Computed values

According to MACE-MPA-0 (machine-learned potential), Y3ScSi6N8O6 in Cm (remark: doubtful: the cell and its end members may not have kept one structure) has a mixing energy relative to Y2Si3N4O3 and Sc2Si3N4O3 in the P-421m structure of -1.843 meV per atom.